{"compound": "triclinic ordered Hg0.25Zn0.75S0.5Te0.5", "space_group": "P1", "method": "HSEsol", "calculated band-gap energy [eV]": 0.50}